Calculated properties

DFT (PBEsol) predicts that monoclinic SrCaNi4As4 in C2/m, monoclinic has an average DOS within approximately ±0.2 eV of the Fermi level of 0.508 states/eV per atom.
LDA (VWN) predicts that tetragonal PdRu in P4/mmm, tetragonal has an average DOS within approximately ±0.2 eV of the Fermi level of 1.476 states/eV per atom and an average Fermi velocity of 4.120 10⁵ m/s.
RPBE gives V6FeAu in Pm-3 (+3.6% shear strain between [110] and [001]) an average DOS within approximately ±0.2 eV of the Fermi level of 0.996 states/eV per atom.
DFT (LDA) gives MgFeO3 in R-3 (-2% uniaxial strain along [0001]) an average DOS within approximately ±0.2 eV of the Fermi level of 0.542 states/eV per atom, a spin polarisation near the Fermi level of -99.99 % and a largest atomic spin magnetic moment of 1.655 μ_B.